First-principles data

[MACE-MPA-0 (machine-learned potential)] Ti4CuHg3 in I4/mmm: ΔE_f = 0.01 eV/atom
[SG4] AlSbAs2 in Cm: density of states within about 0.2 eV of the Fermi energy = 0.222 states/eV per atom
[HSE06] Si4C3Ge in I-42m, P = 5 GPa: cell parameter a = 4.616 Å, cell parameter along the c axis = 9.109 Å, theoretical density = 3.782 g/cm³, mean nearest-neighbor separation = 1.945 Å, minimum distance from Ge to its nearest neighbors = 2.222 Å, distance from Ge to its farthest first-shell neighbor = 2.222 Å
[r2SCAN+rVV10] MgZn3Sn4As8 in P1: volume = 25.6 Å³/atom